Calculated properties

Compound; Symmetry; Theory; Computed band gap [eV]
Nb4CoSr23O32; Cm, No. 8; hybrid DFT (HSE06); 1.2